## RuCoAl2 in P4/mmm, (110) surface, 10.3 Å film
SevenNet-l3i5 (machine-learned potential) results
surface formation energy: 2.10 J m⁻²

## Zn3S2Se in Imm2, orthorhombic, (010)-oriented surface, thickness t = 11.6 Å
GGA-PBEsol results
surface formation energy: 0.53 J m⁻²

## ordered AgCl0.6Br0.4 in Immm, orthorhombic, (100)-oriented surface, thickness t = 5.9 Å
LDA results
remark: doubtful: it includes the strain energy of another functional's geometry
surface formation energy: 0.58 J m⁻²

## MnP-type NiSi in Pnma, orthorhombic, (100)-oriented surface, thickness t = 10.4 Å
r²SCAN results
surface formation energy: 2.33 J m⁻²

## CoNi2Si6 in Immm, (100) surface, 3.8 Å film
LDA results
surface formation energy: 1.80 J m⁻²

## K2Sn2CTe in P3m1, (11-20) surface, 3.8 Å film
GGA-PBEsol results
surface formation energy: 0.18 J m⁻²

## ordered In0.6Ga0.4As in Imm2, orthorhombic, (100)-oriented surface, thickness t = 4.2 Å
WC results
remark: doubtful: it includes the strain energy of another functional's geometry
surface formation energy: 0.52 J m⁻²

## Ga2AlP2As in Cm, monoclinic, (010)-oriented surface, thickness t = 3.9 Å
revPBE+D3(BJ) results
remark: doubtful: it includes the strain energy of another functional's geometry
surface formation energy: 0.99 J m⁻²